According to GGA-PBEsol, Ti2Pt3Cu3 [R32] has a formation energy per atom of -0.56 eV/atom.
According to HSE06, scandium(III) telluride [R-3] has a formation energy per atom of -1.47 eV/atom.
At the rVV10 level, As4Se3SBr4 [Cm] shows a formation energy per atom of -0.43 eV/atom.
At the GGA-PBEsol level, RhPt3 [R-3m] shows a formation energy per atom of 0.00 eV/atom.
At the GGA-PBEsol level, Ti3MnCo4 [Im-3m] shows a formation energy per atom of -0.32 eV/atom.
According to GGA-PBEsol, Au3In5Sb [Imm2] has a formation energy per atom of -0.21 eV/atom.
According to WC, Fe3Pt2 [I4/mmm] (remark: doubtful: it includes the strain energy of another functional's geometry) has a formation energy per atom of -0.13 eV/atom.
According to PET-OMat-S (machine-learned potential), Y2AgSe [Cmcm] has a formation energy per atom of -1.06 eV/atom.
According to PET-MAD-S 1.6 (machine-learned potential), YScGa [P4/nmm] has a formation energy per atom of -0.58 eV/atom.
According to r²SCAN, Ba4Mg4SiGe3 [Pm] has a formation energy per atom of -0.55 eV/atom.
According to HSE06, La4AgZn2Al [C2/m] (remark: doubtful: it includes the strain energy of another functional's geometry) has a formation energy per atom of -0.34 eV/atom.
At the SevenNet-0 (machine-learned potential) level, Eu3Bi2S4F4 [I4/mmm] (remark: doubtful: it includes the strain energy of another functional's geometry) shows a formation energy per atom of -2.24 eV/atom.